Calculated properties

* TiGeO4 [I-4m2]: r²SCAN average Bader volume per Ti atom 7.0 Å³, average Bader volume per Ge atom 6.2 Å³, average Bader volume per O atom 13.2 Å³
* CsTe4 [#14]: r²SCAN+rVV10 average Bader volume per Cs atom 41.0 Å³, average Bader volume per Te atom 40.3 Å³
* TlAgTe3 [#15]: r²SCAN+rVV10 average Bader volume per Tl atom 31.0 Å³, average Bader volume per Ag atom 23.1 Å³, average Bader volume per Te atom 35.1 Å³
* Sc8CoZn3 [P63mc]: r²SCAN average Bader volume per Sc atom 13.7 Å³, average Bader volume per Co atom 31.9 Å³, average Bader volume per Zn atom 33.1 Å³
* CaBeNbN3 [#11]: r²SCAN average Bader volume per Ca atom 11.9 Å³, average Bader volume per Be atom 1.4 Å³, average Bader volume per Nb atom 9.8 Å³, average Bader volume per N atom 15.3 Å³
* Mg14CrBi [#38]: r²SCAN average Bader volume per Mg atom 15.6 Å³, average Bader volume per Cr atom 49.2 Å³, average Bader volume per Bi atom 47.9 Å³
* Ba3Au2Zn [#123]: r²SCAN average Bader volume per Ba atom 28.6 Å³, average Bader volume per Au atom 36.8 Å³, average Bader volume per Zn atom 35.4 Å³
* NaTl2NpBr6 [#14]: r²SCAN+U average Bader volume per Na atom 9.8 Å³, average Bader volume per Tl atom 33.1 Å³, average Bader volume per Np atom 22.0 Å³, average Bader volume per Br atom 41.1 Å³
* CrFe3Al2 [#65]: r²SCAN average Bader volume per Cr atom 10.9 Å³, average Bader volume per Fe atom 15.8 Å³, average Bader volume per Al atom 7.2 Å³
* Mn2Pd6Pt [#12]: r²SCAN average Bader volume per Mn atom 10.7 Å³, average Bader volume per Pd atom 15.8 Å³, average Bader volume per Pt atom 18.1 Å³
* Hf3GeB [#63]: r²SCAN average Bader volume per Hf atom 15.5 Å³, average Bader volume per Ge atom 24.6 Å³, average Bader volume per B atom 16.3 Å³
* K2TcI4Cl2 [#12]: r²SCAN+rVV10 average Bader volume per K atom 22.9 Å³, average Bader volume per Tc atom 14.7 Å³, average Bader volume per I atom 45.9 Å³, average Bader volume per Cl atom 31.0 Å³
* GdLuHg2 [P4/mmm]: r²SCAN average Bader volume per Gd atom 20.4 Å³, average Bader volume per Lu atom 16.1 Å³, average Bader volume per Hg atom 31.4 Å³
* Tl2PbMnO6 [#146]: r²SCAN average Bader volume per Tl atom 16.6 Å³, average Bader volume per Pb atom 19.7 Å³, average Bader volume per Mn atom 7.0 Å³, average Bader volume per O atom 12.8 Å³
* LiSrP [#187]: r²SCAN average Bader volume per Li atom 3.7 Å³, average Bader volume per Sr atom 21.0 Å³, average Bader volume per P atom 42.8 Å³
* Y2PdPtGa4 [Amm2]: r²SCAN average Bader volume per Y atom 15.2 Å³, average Bader volume per Pd atom 21.7 Å³, average Bader volume per Pt atom 24.7 Å³, average Bader volume per Ga atom 17.4 Å³
* SrLa2AlO [P4/mmm]: r²SCAN+rVV10 average Bader volume per Sr atom 19.7 Å³, average Bader volume per La atom 26.5 Å³, average Bader volume per Al atom 42.8 Å³, average Bader volume per O atom 13.2 Å³
* Zr2PdSi2 [#12]: r²SCAN average Bader volume per Zr atom 15.1 Å³, average Bader volume per Pd atom 18.9 Å³, average Bader volume per Si atom 18.2 Å³
* C5H6N2OSe [P21/c]: r²SCAN+rVV10 average Bader volume per C atom 8.4 Å³, average Bader volume per H atom 4.9 Å³, average Bader volume per O atom 16.9 Å³, average Bader volume per N atom 12.9 Å³, average Bader volume per Se atom 35.3 Å³
* Li2CoOF3 [#76]: r²SCAN+U average Bader volume per Li atom 3.0 Å³, average Bader volume per Co atom 7.7 Å³, average Bader volume per O atom 14.3 Å³, average Bader volume per F atom 14.3 Å³
* Ta6Ni16Si7 [Fm-3m]: r²SCAN average Bader volume per Ta atom 14.1 Å³, average Bader volume per Ni atom 11.6 Å³, average Bader volume per Si atom 10.8 Å³
* Mg2Ni12P7 [#174]: r²SCAN average Bader volume per Mg atom 5.5 Å³, average Bader volume per Ni atom 10.7 Å³, average Bader volume per P atom 15.3 Å³
* HfRh4In3 [#139]: r²SCAN average Bader volume per Hf atom 12.6 Å³, average Bader volume per Rh atom 18.5 Å³, average Bader volume per In atom 15.3 Å³
* Ca2Ag2Ga [#71]: r²SCAN average Bader volume per Ca atom 15.5 Å³, average Bader volume per Ag atom 28.7 Å³, average Bader volume per Ga atom 29.6 Å³
* V3Cr2 [I4/mmm]: r²SCAN average Bader volume per V atom 11.8 Å³, average Bader volume per Cr atom 13.9 Å³
* Ba2Au5Ga5 [#38]: r²SCAN average Bader volume per Ba atom 26.6 Å³, average Bader volume per Au atom 25.8 Å³, average Bader volume per Ga atom 15.7 Å³
* Ca2PtO4 [Imma]: r²SCAN average Bader volume per Ca atom 12.9 Å³, average Bader volume per Pt atom 13.5 Å³, average Bader volume per O atom 14.8 Å³
* K3Ce3HfSe8 [#166]: r²SCAN+rVV10 average Bader volume per K atom 22.0 Å³, average Bader volume per Ce atom 21.5 Å³, average Bader volume per Hf atom 13.7 Å³, average Bader volume per Se atom 39.6 Å³
* Pd2AgCd3 [#123]: r²SCAN average Bader volume per Pd atom 18.0 Å³, average Bader volume per Ag atom 19.2 Å³, average Bader volume per Cd atom 16.7 Å³
* Ti4Nb2Ge3C3 [#15]: r²SCAN average Bader volume per Ti atom 9.2 Å³, average Bader volume per Nb atom 13.3 Å³, average Bader volume per Ge atom 20.8 Å³, average Bader volume per C atom 12.4 Å³
* Ba2La3Si7 [#189]: r²SCAN average Bader volume per Ba atom 28.4 Å³, average Bader volume per La atom 24.9 Å³, average Bader volume per Si atom 25.8 Å³
* Tl3TiBr6 [#14]: r²SCAN+U+rVV10 average Bader volume per Tl atom 31.2 Å³, average Bader volume per Ti atom 10.5 Å³, average Bader volume per Br atom 36.2 Å³